- Ag3CaGa2 in Cmmm, under biaxial strain of +1% in the (001) plane: HSE lowest optical-branch frequency at the BZ center (negative for an imaginary mode) 50.14 cm⁻¹
- SnSi7 in Amm2, on the lattice of GeSi7: GFN1-xTB (tight binding) density of states within about 0.2 eV of the Fermi energy 0.039 states/eV per atom
- LaYCu2O2Te2 in P4mm: r²SCAN lowest optical-branch frequency at the BZ center (negative for an imaginary mode) 33.80 cm⁻¹
- Hf2ZrTi3N6 in C2/m, +1.6% uniaxial strain along [100], other dimensions held: GGA-PBEsol (remark: without LO-TO splitting) highest Γ-point phonon frequency 552 cm⁻¹
- RuTa5 in Cmmm, under uniaxial strain of +1.5% in the [100] direction: GGA-PBEsol (remark: without LO-TO splitting) highest Γ-point phonon frequency 200 cm⁻¹
- CuGaHf4 in I422: MACE-MPA-0 (machine-learned potential) compression modulus 118 GPa
- Cu2Mo in Cmcm, cell parameters taken from TiCu2: rev-vdW-DF2 calculated band gap Eg 0.00 eV
- CdMg2Te6Zn3 in P3m1, under biaxial strain of +2.4% in the (0001) plane: r2SCAN+D4 volume 31.9 Å³ per atom
- zinc(II) oxide in R3m, under uniaxial strain of +3% in the [0001] direction: HSE calculated band gap Eg 2.37 eV; vs experiment: unstrained ZnO (hexagonal): band gap = 3.2 eV (300 K, direct)
- Hf3O8W in Immm, cell parameters taken from Ir3WO8: r²SCAN lowest optical-branch frequency at the BZ center (negative for an imaginary mode) -154.5 cm⁻¹
- AlWN3 in Ama2: r²SCAN static relative permittivity 9.5
- Cd3Hg2S4Te in Imm2, under biaxial strain of -1.5% in the (100) plane: PET-MAD-S 1.6 (machine-learned potential) lowest optical-branch frequency at the BZ center (negative for an imaginary mode) 19.78 cm⁻¹
- Ba2MnSe6Ti in P-3m1, under biaxial strain of +0.75% in the (0001) plane: DFT-LDA (remark: not the ground state) magnetization M 0.28 Bohr magnetons per atom
- Co3Fe2MnSi6 in C2/m: r²SCAN (remark: doubtful) magnetization M 0.20 Bohr magnetons per atom
- CoMnTe in F-43m, under uniaxial strain of +3% in the [111] direction: PET-OMat-S (machine-learned potential) (remark: without LO-TO splitting) highest Γ-point phonon frequency 229 cm⁻¹
- Co2FeNiZr2 in C2/m: optB86b-vdW density of states within about 0.2 eV of the Fermi energy 0.971 states/eV per atom, spin polarisation of the electronic states near the Fermi level -23.09 %, largest local magnetic moment (spin contribution) 1.792 Bohr magnetons